hydroxylated α-cristobalite SiO$_{2}$(101) with 4.9 single silanols per nm², reaction O-H* + SiMe3(OMe) + H2O → O-SiMe3* + MeOH + H2O (first ligand exchange), surface cell area 1.63 nm² by HSE06-D3(BJ)//r2SCAN+rVV10 (remark: r2SCAN+rVV10 missed its lab check on barriers) => activation barrier (from the adsorbed state) 1.54 eV, transition-state energy (relative to the separated reactants) -0.07 eV, reverse barrier (from the adsorbed products) 1.52 eV
Si(110), with one H on each top Si atom, reaction Si-H* + MoO2Cl2 → Si-(MoO2Cl2·H)*, 1.25 nm² cell by HSE06-D3(BJ)//r2SCAN+rVV10 (remark: r2SCAN+rVV10 missed its lab check on barriers) => activation barrier (from the adsorbed state) 0.80 eV, transition-state energy (relative to the separated reactants) 0.30 eV